Simulation summary

KAgTeI<sub>6</sub> in P312 by r2SCAN+rVV10 → number of 5p electrons per tellurium atom in filled states 3.2, number of 5p electrons per iodine atom in filled states 5.3, occupied I 5p band center relative to the valence band maximum -1.72 eV